First-principles data

Within PET-MAD-S 1.6+D3(BJ) (machine-learned potential), Hg5S3Se2 in R3m is found to have a G_VRH of 12.26 GPa, a Young's modulus (Voigt–Reuss–Hill average) of 34.14 GPa, an elastic constant C11 of 70.57 GPa, an elastic constant C12 of 47.51 GPa, an elastic constant C13 of 39.19 GPa and an elastic constant C33 of 82.69 GPa.